Computed values

- clean copper (111) surface, Si2Cl6 adsorbed on a full inhibitor layer of butanethiol (bound by BuSH → C4H9S* + ½ H2; 6.1 per nm²), less one molecule per cell,, 1.48 nm² periodic slab, gas held at 10 Pa: transition-state theory on r²SCAN+rVV10 (remark: not checked against measurements; with estimated vibrations) common logarithm of the fraction of sites occupied by the intact molecule at equilibrium at 400 °C, disregarding reactions -9.6
- amorphous Al2O3 with 7.2 F per nm², MoF6 adsorbed, 1.11 nm² cell, gas at 10 Pa: transition-state theory on rev-vdW-DF2//r²SCAN+rVV10 (remark: not checked against measurements; a lower, reacted state exists; includes a rearrangement of the surface; one patch of a glass that a learned potential made; the slab has a lower form) common logarithm of the fraction of sites occupied by the intact molecule at equilibrium at 250 °C, disregarding reactions 0.0
- amorphous Si2N2O slab bearing NH2 (1.7 nm⁻²), OH (3.4 nm⁻²) and NH (3.4 nm⁻²), Mo(CO)6 adsorbed, 1.18 nm² periodic slab, gas held at 10 Pa: transition-state theory on rev-vdW-DF2//r²SCAN+rVV10 (remark: not checked against measurements; one patch of a glass that a learned potential made; the slab has a lower form) common logarithm of the fraction of sites occupied by the intact molecule at equilibrium at 250 °C, disregarding reactions -9.1
- amorphous Si3N4 with 4.3 NH2 and 4.3 NH per nm², bis(2,4-dimethylpentadienyl)ruthenium adsorbed on a full inhibitor layer of acetylacetone (enol) (bound by Hacac + NH2* → C5H7O2* + NH3; 3.4 per nm²), less one molecule per cell,, 1.16 nm² cell, gas at 10 Pa: transition-state theory on rev-vdW-DF2//r²SCAN+rVV10 (remark: not checked against measurements; one patch of a glass that a learned potential made; the slab has a lower form; with estimated vibrations) common logarithm of the fraction of sites occupied by the intact molecule at equilibrium at 250 °C, disregarding reactions -8.2
- clean molybdenum (110) surface, H2 adsorbed on a full inhibitor layer of chlorotrimethylsilane (bound by SiMe3Cl → SiC3H9* + Cl*; 2.0 per nm²), 1.54 nm² periodic slab, gas held at 10 Pa: transition-state theory on optB88-vdW//r²SCAN+rVV10 (remark: r2SCAN+rVV10 missed its lab check on layers' densities and losses) common logarithm of the fraction of sites occupied by the intact molecule at equilibrium at 250 °C, disregarding reactions -7.9
- a-TiO2 slab with 4.1 surface OH per nm², bis(acetylacetonato)dioxomolybdenum adsorbed, 1.46 nm² periodic slab, gas held at 10 Pa: transition-state theory on HSE06-D3(BJ)//r²SCAN+rVV10 (remark: not checked against measurements; a lower, reacted state exists; one patch of a glass that a learned potential made) common logarithm of the fraction of sites occupied by the intact molecule at equilibrium at 250 °C, disregarding reactions 0.0
- hydroxylated monoclinic ZrO2(-111), with 4.5 bridging OH per nm², 3-hexyne adsorbed, 1.33 nm² cell, gas at 10 Pa: transition-state theory on r²SCAN+rVV10 (remark: not checked against measurements) common logarithm of the fraction of sites occupied by the intact molecule at equilibrium at 250 °C, disregarding reactions -5.8
- a-SiO2 slab with 4.1 surface OH per nm², HfCl4 adsorbed on a full inhibitor layer of 1,3-dimethylimidazol-2-ylidene (bound by IMe + H* → C5H9N2*; 0.7 per nm²), 1.45 nm² periodic slab, gas held at 10 Pa: transition-state theory on ωB97M-V//r²SCAN+rVV10 (remark: not checked against measurements; one patch of a glass that a learned potential made; the slab has a lower form; with estimated vibrations) common logarithm of the fraction of sites occupied by the intact molecule at equilibrium at 250 °C, disregarding reactions 0.0